Calculated properties

Formula, Symmetry, Functional, Cell volume per atom [Å³ per atom]
Sn3Zn2SeSTe3, "Cm, no. 8", r2SCAN+rVV10, 29.8